{"compound": "NaCl2F", "space_group": "P4/mmm", "method": "DFT-LDA", "remark": "doubtful: the cell is unstable against strain in DFT", "C11 [GPa]": 73.87, "C12 [GPa]": 6.62, "C13 [GPa]": 9.28, "C33 [GPa]": 128.7, "C44 [GPa]": -8.17}
{"compound": "Hg4SnPb3S4", "space_group": "P3m1", "method": "r2SCAN meta-GGA", "E_form [eV/atom]": -0.32}
{"compound": "InAl3TeSe3", "space_group": "Cm", "method": "PET-OMat-S+D3(BJ) (machine-learned potential)", "isotropic shear modulus μ (Hill approximation) [GPa]": 13.43, "polycrystalline Young's modulus (Hill) [GPa]": 33.93, "highest Γ-point phonon frequency of the simulation cell [cm^-1]": 421.8, "ν_H": 0.264}
{"compound": "AlAsSiS", "space_group": "P3m1, trigonal", "method": "MACE-MPA-0+D3(BJ) (machine-learned potential)", "E_form [eV/atom]": -0.50}